DFT results

B2 WMo (Pm-3m) by AM05 (remark: doubtful: it includes the strain energy of another functional's geometry) => energy relative to the P21/m structure -11.78 meV/atom
Zr2N2O (C2/m, no. 12) by DFT-PBE => energy relative to the P21/m structure -29.66 meV/atom